When Zr₂Re₇N₁₄ in Ama2 is calculated with DFT (r2SCAN), the cell volume per atom is 11.6 Å³ per atom.

When Mg₃ZnBeTe₅ in P1 is calculated with r2SCAN+rVV10, the cell volume per atom is 29.9 Å³ per atom.

We ran DFT (r2SCAN) on Ti₉In₄C₆ in P3m1 and found that its cell volume per atom is 14.0 Å³ per atom.

We ran DFT (r2SCAN) on ScGaO₃ in C2/m and found that its cell volume per atom is 11.8 Å³ per atom.

When La₃AsN in Pnma is calculated with DFT (r2SCAN), the cell volume per atom is 25.3 Å³ per atom.

When Hg₃Bi₄Sb₂ in P1̄ is calculated with r2SCAN+rVV10, the cell volume per atom is 30.7 Å³ per atom.

We ran DFT (r2SCAN) on Ga₆Ge₂BiAs₃ in Cm and found that its cell volume per atom is 24.2 Å³ per atom.

When Ni2Pd5 in I4/mmm is calculated with DFT (r2SCAN), the cell volume per atom is 13.8 Å³ per atom.

When La₃DyNi₄ in P3m1 is calculated with DFT (r2SCAN), the cell volume per atom is 25.2 Å³ per atom.

We ran r2SCAN+rVV10 on Sr₃MgZnAs₂Se₂ in R3m and found that its cell volume per atom is 26.4 Å³ per atom.

We ran DFT (PBEsol) on K₂Sc₆Te₉ in P6̄2m and found that its cell volume per atom is 30.4 Å³ per atom.

We ran DFT (r2SCAN) on Fe3Co9Al4 in Pm-3m and found that its cell volume per atom is 11.4 Å³ per atom.